Al in Fm-3m, under [210] uniaxial tensile stress / RPBE / true stress σ at a tensile strain of 1%: 0.70 GPa / true stress σ at a tensile strain of 2.5%: 1.67 GPa / true stress σ at a tensile strain of 5%: 3.08 GPa / true stress σ at a tensile strain of 7.5%: 4.10 GPa / true stress σ at a tensile strain of 10%: 4.67 GPa / true stress σ at a tensile strain of 12.5%: 4.94 GPa
Ir in Fm-3m, uniaxial tension along [111] superimposed on a constant hydrostatic pressure of 4 GPa, other stress components relaxed, stress and strain relative to the hydrostatic state / RPBE (remark: past the first instability in r2SCAN) / true stress σ at a tensile strain of 10%: 41.3 GPa / true stress σ at a tensile strain of 12.5%: 45.1 GPa / true stress σ at a tensile strain of 15%: 46.7 GPa / true stress σ at a tensile strain of 17.5%: 47.2 GPa / true stress σ at a tensile strain of 20%: 46.9 GPa / true stress σ at a tensile strain of 22.5%: 45.5 GPa
AlAs in F-43m, under [111] uniaxial tensile stress / RPBE / true stress σ at a tensile strain of 15%: 12.1 GPa / true stress σ at a tensile strain of 16.2%: 12.1 GPa / true stress σ at a tensile strain of 17.5%: 12.1 GPa / true stress σ at a tensile strain of 20%: 11.3 GPa
Si in Fd-3m, under a constant hydrostatic pressure of 4 GPa, in tension along [100], other stresses relaxed, stress and strain counted from the hydrostatic state / GGA-PBEsol / true stress σ at a tensile strain of 15%: 20.7 GPa / true stress σ at a tensile strain of 17.5%: 23.7 GPa / true stress σ at a tensile strain of 20%: 26.0 GPa / true stress σ at a tensile strain of 22.5%: 26.8 GPa / true stress σ at a tensile strain of 23.8%: 26.6 GPa / true stress σ at a tensile strain of 25%: 25.6 GPa
TiSi2 in Fddd, C54 cell with b < a < c, [001] tension with full relaxation of lateral and shear stresses / GGA-PBEsol (remark: past the first instability in r2SCAN) / true stress σ at a tensile strain of 10%: 25.7 GPa / true stress σ at a tensile strain of 12.5%: 28.0 GPa / true stress σ at a tensile strain of 15%: 29.5 GPa / true stress σ at a tensile strain of 17.5%: 30.8 GPa / true stress σ at a tensile strain of 20%: 31.7 GPa / true stress σ at a tensile strain of 22.5%: 31.8 GPa
NiAl in Pm-3m, uniaxial tension along [111] superimposed on a constant hydrostatic pressure of 4 GPa, other stress components relaxed, stress and strain relative to the hydrostatic state / GGA-PBEsol (remark: past the first instability in r2SCAN) / true stress σ at a tensile strain of 30%: 25.5 GPa
Ge in Fd-3m, ordered Sn-for-Ge substitution (1 per 8 Ge sites), cell formula Ge7Sn, SG P-43m, charge 0, tensile axis [111], other σ_ij = 0 / RPBE / true stress σ at a tensile strain of 15%: 9.65 GPa / true stress σ at a tensile strain of 16.2%: 9.69 GPa / true stress σ at a tensile strain of 17.5%: 9.65 GPa / true stress σ at a tensile strain of 20%: 9.50 GPa / true stress σ at a tensile strain of 22.5%: 7.71 GPa
SiO2 in P3_121, α-quartz type, uniaxial deformation normal to (11-20), no lateral cell relaxation / GGA-PBEsol / true stress σ at a tensile strain of 15%: 19.5 GPa / true stress σ at a tensile strain of 18%: 24.9 GPa / true stress σ at a tensile strain of 21%: 29.9 GPa / true stress σ at a tensile strain of 24%: 34.2 GPa / true stress σ at a tensile strain of 27%: 37.9 GPa / true stress σ at a tensile strain of 30%: 40.6 GPa